Calculated properties

At the DFT (r2SCAN) level, Sr16Ti16O47S (space group Fmm2, orthorhombic) shows an atomic volume of 12.2 A^3/atom.